Computed values

## BaCaMnTe3 [Cmcm, #63], (0 0 1) face, top layer half a plane of Ca, then Te, from the bulk band edges
hybrid DFT (HSE06) results
electron affinity: 2.65 eV

## CaBiS2F [P4/nmm]
r2SCAN+rVV10 results
layer thickness between outermost nuclei: 10.66 Å
layer strain when freed: -0.2 %
layer spacing in the crystal: 13.74 Å
shortest contact between layers: 3.39 Å